Calculated properties

Formula	Space group	System	Functional	Remark	Result
O at an interstitial site near the interface between (001)-oriented silicon and its SiO₂ overlayer in model 3	-	d = 2.4 Å from interface 1 into the a-SiO₂, q = 0: bonded to 2 Si, q = -2: bonded to 2 Si, Fermi level at the valence-band maximum of Si, relative to O₂ molecules	HSE06 hybrid DFT	one site in one model; the defect moves or rebonds away from this site; not checked against measurements	formation energy (charge 0) 1.26 eV
isolated Sn adatom at the A step of stepped Os(0001) (square microfacet)	-	-	transition-state theory on PBEsol with r²SCAN+rVV10's prefactor	the same calculation in r2SCAN+rVV10 missed its lab check on barriers	rate per path of hopping along the step's foot (25 °C) 190 s⁻¹; rate per path of hopping along the step's foot (100 °C) 21000 s⁻¹; rate per path of hopping along the step's foot (250 °C) 4.7e+06 s⁻¹; rate per path of hopping along the step's foot (400 °C) 9.4e+07 s⁻¹
β-Si₃N₄(10-10) surface with 4.5 NH₂ groups and 4.5 NH groups per nm²	-	etch step (*N)2SiF2 + HCl(g) → (*N)SiClF2 + *NH (HCl breaking the Si-N back bond; once the site has reacted with 1 HF), 1.32 nm² surface cell	HSE06-D3(BJ)//r²SCAN+rVV10 with a ωB97M-V cluster correction	r2SCAN+rVV10 missed its lab check on barriers; a higher saddle may lie on the way; the saddle covers only a later part of the step	transition-state energy (relative to the separated reactants) 1.21 eV
an O vacancy with added 2 F near the interface of Al2O3 on cation-terminated In0.5Ga0.5As(001)	-	0.1 Å into the In0.5Ga0.5As from interface 1, the upper cation-terminated (001) face of In0.5Ga0.5As against Al2O3	r2SCAN meta-GGA	one site in one model; a nearby site is lower; a lower state of another sort isn't counted; not checked against measurements	binding energy (positive if bound) relative to 2 free F atoms (charge 0 before and after) 9.59 eV; binding energy (positive if bound) relative to 2 free F atoms (Fermi level at the VBM of In0.5Ga0.5As) 9.59 eV; binding energy (positive if bound) relative to 2 free F atoms (Fermi level at mid-gap of In0.5Ga0.5As) 9.59 eV; binding energy (positive if bound) relative to 2 free F atoms (Fermi level at the CBM of In0.5Ga0.5As) 9.59 eV
Ir(111), with a quarter layer of O in fcc hollows (2×2), after adsorbing 11.8 F per nm²	-	1.02 nm² cell	r²SCAN+rVV10	a rebuilt layer, which a real surface needn't reach; from a provisional projection; r2SCAN+rVV10's magnetism here may be an artefact	mean F-Ir ICOHP (added F bonded to 1 Ir) -4.43 eV; mean F-Ir bond order ICOBI (added F bonded to 1 Ir) 0.51
amorphous La2Hf2O7	-	reaction La-O + HF → La-F + H-O of one molecule with one La-O bond, at one 2.43 Å bond picked for a low transition state, with the attacked La bonded to 5 O, and the leaving O to 1 Hf and 2 La at angles of 118° and 129° to the bond	r²SCAN+rVV10	this method missed its lab check on reaction energies; a learned potential made the glass; other bonds change too; the search is unsure in glasses with a metal; the molecule falls apart with no barrier; the attacked bond doesn't fully break	reaction energy (from the free gas and the empty glass, negative if favourable) -1.92 eV
gaseous TeS	-	name: tellurium monosulfide	binary-encounter-Bethe (BEB) theory on G0W0 levels//ωB97X-D3(BJ)	not checked against measurements	electron energy at the peak of the ionization cross section 53 eV
substitutional Re on the Nb site in amorphous Ni₆₀Nb₄₀	-	mean of the per-site values	PBEsol on r²SCAN geometries	not checked against measurements; a learned potential made the glass; only 2 sites gave a value	substitution energy (against bulk Re and bulk Nb) 0.43 eV
amorphous Si4O5N2	-	reaction Si-O + HCl → Si-Cl + H-O of one molecule with one Si-O bond, at one 1.61 Å bond picked as typical, with the attacked Si bonded to 2 O and 2 N, and the leaving O to 2 Si at an angle of 167° to the bond	r²SCAN+rVV10	barely checked against measurements; a learned potential made the glass; probably about 0.2 eV too low, to judge by coupled cluster on molecules; the highest of 2 saddles; a higher saddle may lie on the way	transition-state energy (relative to the free gas and the empty glass) 1.49 eV; activation barrier (from the molecule's lowest state beside the bond) 1.02 eV
polar orthorhombic (Pca21) HfO2 with Ca on 3.12% of the cation sites and Mo on 3.12% of the cation sites	-	stress-free, one quasi-random Hf30CaMoO64 cell, single domain, axis 1 the long one and 3 along the polarization as counted from fluorite	DFT-LDA	not checked against measurements	elastic constant C44 92 GPa; elastic constant C55 96 GPa; elastic constant C66 137 GPa
magnesium oxide	-	vacancy–N defect pair (V_Mg–N_O), charge +1, spin 1, about Cs symmetry, nucleus: Mg with 6 O at 2.03 to 2.26 Å, 2.81 Å from the atom with the most spin, mean of 2 alike	PBEsol on HSE06 geometries	-	quadrupole coupling eQVzz/h of ²⁵Mg 6.17 MHz; net spin on the atom (in its Voronoi cell) 0.009 electrons
ordered Hf₀.₅Zr₀.₅O₂	Pc	Rh atom occupying a Hf lattice site, spin magnetic moments of 1 and 0 μB in charge states -4 and -5, respectively, metastable in charge state -4	r2SCAN meta-GGA	it has rearranged away from the named sites; one charge is never the lowest (negative U); such values missed their lab check	relaxation energy (charge -4, from the geometry of charge -5) 1.08 eV; Huang Rhys factor (charge -4, from the geometry of charge -5) 36; effective phonon energy (charge -4, along the -4/-5 configuration coordinate) 25 meV; relaxation energy (charge -5, from the geometry of charge -4) 1.18 eV; Huang Rhys factor (charge -5, from the geometry of charge -4) 36; effective phonon energy (charge -5, along the -4/-5 configuration coordinate) 27 meV
H-terminated Ge(100)-(2×1) (one H per dimer atom)	-	etch step (*Ge)2(*GeH)Ge• + PF5(g) → (*Ge)2(*GeH)GeF + PF4(g) (the dangling bond taking F from PF5), 1.28 nm² surface cell	rev-vdW-DF2//r²SCAN+rVV10	not checked against measurements; a state is metallic, and so sensitive to the k-mesh	adsorption energy before reaction (negative if bound) -0.77 eV
a-SiO₂ terminated by OH at an areal density of 4.1 nm⁻²	-	band of the bend of OH bonded to Si (mixed with the rock of CH3 bonded to C; rock of CH3 bonded to N; the highest in wavenumber of 3 such; 2 modes per cell) at the reacting site before the step (O)2Hf(NEtMe)2* + H2O → (O)2Hf(NEtMe)(OH)* + HNEtMe (earlier: Hf(NEtMe)4 binds at O-H and loses NEtMe as HNEtMe, then the grafted group loses NEtMe as HNEtMe to another O-H), cell area 1.5 nm²	r²SCAN+rVV10	not checked against measurements; one small patch, and a learned potential made the glass	infrared intensity (per cell, field normal to the surface) 33 km/mol
diamond cubic Si	Fd-3m	Ga on Si's site next to interstitial Co, charge 0, spin 1, about C3v symmetry, nucleus: Co with 1 Ga at 2.43 Å and 9 Si at 2.45 to 2.76 Å, part of the defect and with the most spin	PBEsol on HSE06 geometries	transition-metal guests' couplings missed their lab check; the orbital term is left out, and may be large	isotropic ⁵⁹Co hyperfine coupling a -95.5 MHz; axial ⁵⁹Co hyperfine coupling b (A∥ = a + 2b) 14.6 MHz
H₂O(a) → OH(a) + H(a) on Ru(0001) precovered with 1.3 2,4-dimethylpentadienyl/nm²	-	1.59 nm² cell, dmpd: 2,4-dimethylpentadienyl	optB88-vdW//rev-vdW-DF2	the same calculation in rev-vdW-DF2 missed its lab check on clean surfaces' barriers; any barrier to entering the layer is left out	energy of the transition state relative to the gas-phase reactant 0.17 eV
bare AlN(10-10) slab	-	etch step CHF3(g) → CF2 (near the surface, with no covalent bond to it) + F (on 1 Al) + H (on 1 N) (CHF3 breaking its C-F bond), 0.93 nm² surface cell	HSE06-D3(BJ)//r²SCAN+rVV10	other bonds change too	calculated gap of the thin slab with its surface states (at the transition state) 3.92 eV
the product complex of the gas-phase ligand exchange Hf(CH3O)(CH3)3 + Al(CH3)3 → Hf(CH3)4 + Al(CH3O)(CH3)2	-	singlet	PW6B95-D3(BJ)//ωB97X-D3(BJ)	not checked against measurements	enthalpy at 298 K relative to the separated reactants -99.7 kJ/mol
bixbyite indium oxide	Ia-3	Si–Mg defect pair (Si_In–Mg_In), charge +1, spin 1/2, on the In site with 6 O at a mean 2.18 Å and the In site with 6 O at a mean 2.19 Å, about C1 symmetry, nucleus: In with 6 O at 2.13 to 2.23 Å, 4.76 Å from the atom with the most spin	r²SCAN on HSE06 geometries	a lower, rearranged state exists; the isotropic part lacks core polarization	isotropic ¹¹⁵In hyperfine coupling a -24.3 MHz; axial ¹¹⁵In hyperfine coupling b (A∥ = a + 2b) 1.72 MHz
4H-silicon carbide	P6₃mc	S–B defect pair (S_C–B_Si), 4H polytype, charge +1, Cs symmetry, atom: the defect's B, with 3 C and 1 S as neighbours	PBEsol at r²SCAN's lattice	-	single-atom (Einstein) wavenumber (stiffest axis, with all other atoms held) 702 cm-1
indium gallium oxide (amorphous, 1 In per 5 Ga)	-	O atom (neighbours Ga at 1.77 Å (which has 4 O), Ga at 1.80 Å (4 O); 2.2 Å from the defect) at an O vacancy (charge +2; the missing O was bonded to 1 In and 2 Ga; nearest metals Ga at 2.0 Å, In at 2.4 Å, Ga at 2.5 Å, Ga at 3.4 Å and Ga at 3.7 Å), spectral broadening 1 eV, measured ZnO peak used as the energy calibration standard	LAK with a full core hole on r²SCAN geometries	not checked against measurements; a learned potential made the glass; the structure isn't a minimum in HSE06; includes a lasting rearrangement of the glass	peak cross-section of the O K-edge absorption (1st of 3 peaks) 0.97 Mb; peak cross-section of the O K-edge absorption (2nd of 3 peaks) 0.79 Mb; peak cross-section of the O K-edge absorption (3rd of 3 peaks) 0.52 Mb
the reaction RhCl3* → RhCl2* + Cl* on Al/Rh-terminated RhAl(110) precovered with 11.9 H per nm²	-	1.01 nm² cell	optB88-vdW//rev-vdW-DF2	the same calculation in rev-vdW-DF2 missed its lab check on clean surfaces' barriers; any barrier to entering the layer is left out	energy of the transition state relative to the gas-phase reactant -4.12 eV
all-amorphous HfO₂-on-SiO₂ stack	-	O atom (bonded to 1 Si at 1.66 Å and 2 Hf at 2.01 to 2.36 Å; 5.2 Å from the defect's centre; 1.1 Å into the amorphous HfO2 from the interface) at an O vacancy with added H (charge +3; 0.9 Å into the amorphous HfO2 from the interface) in a stack	HSE06 hybrid DFT	one small model of the interface; includes a wider rearrangement of the stack; atoms move off their sites; the passivant doesn't stay bonded at the defect	intrinsic-atomic-orbital (IAO) charge of O (ground state) -0.82 e
dissociation of SiH₃N(CH₃)₂* into SiH₂N(CH₃)₂* and H* on the Si-terminated C54 TiSi₂(111) surface precovered with 13.2 F atoms/nm²	-	surface cell area 1.36 nm²	harmonic transition-state theory on r²SCAN+rVV10//rev-vdW-DF2	the same calculation in rev-vdW-DF2 missed its lab check on clean surfaces' barriers; the layer has a lower arrangement that the search missed; the barrier may be too high, as the path starts above the reactants' lowest state; the surface itself rearranges; counts from the reactant's rearranged layer; the top may be too high, as its layer is in a higher form than the reactant's; the search may have missed a lower arrangement of the layer; may include a further rebuilding of the surface; the layer is metastable; any barrier to entering the layer is left out; may be too fast, as any rise to the separated fragments isn't counted	log10 of the reaction probability per collision from the gas (300 °C, if the layer doesn't block it) -0.7